Calculated properties

With HSE06, we obtain for an adatom of Na on free-standing monolayer h-BN (remark: such sites, shapes and spins missed their lab check) a net spin moment (charge +1) of 0.0 μB, a distance from the Na atom to its nearest neighbour, N (charge +1) of 2.65 Å, a Bader charge of the Na atom (charge +1) of 0.94 e and a net spin moment (charge 0) of 1 μB. Calculations on the reaction Al-N + NH3 → Al-NH2 + H-N of one molecule with one Al-N bond in amorphous AlN (mean over 2 typical bonds) with rev-vdW-DF2 on r²SCAN+rVV10 geometries (remark: barely checked against measurements; a learned potential made the glass; probably about 0.2 eV too low, to judge by coupled cluster on molecules; the search is unsure in glasses with a metal; many such bonds gave no path; the molecule may have easier ways to react; at some sites the attacked bond doesn't fully break; at some sites it includes a lasting rearrangement of the glass) yield a transition-state energy (relative to the free gas and the empty glass) of 3.67 eV.